NbSe2(0001) [P63/mmc] on a PbF4(001) [I4/mmm] substrate; r2SCAN+rVV10 (remark: this method failed a lab check: work of separation); work of separation: 0.332 J/m²